{"compound": "Cu2ScP2", "space_group": "P-3m1", "method": "r²SCAN", "ΔE_f [eV atom⁻¹]": -0.77}
{"compound": "hexagonal GaNiMn", "method": "r²SCAN", "ΔE_f [eV atom⁻¹]": -0.37}
{"compound": "Np3Rb2CsS8", "space_group": "R3m", "method": "r2SCAN+rVV10", "ΔE_f [eV atom⁻¹]": -1.61}
{"compound": "LaCa5", "space_group": "Amm2", "method": "r²SCAN", "ΔE_f [eV atom⁻¹]": 0.02}
{"compound": "GaSrTeO5", "space_group": "C2/c", "method": "r²SCAN", "ΔE_f [eV atom⁻¹]": -1.93}
{"compound": "NpPr3Rb4S8", "space_group": "R-3m", "method": "r2SCAN+rVV10", "ΔE_f [eV atom⁻¹]": -2.07}
{"compound": "CuPCl", "space_group": "R-3m", "method": "r2SCAN+rVV10", "ΔE_f [eV atom⁻¹]": -0.50}
{"compound": "ZnCsPS4", "space_group": "P21/m", "method": "r2SCAN+rVV10", "ΔE_f [eV atom⁻¹]": -0.83}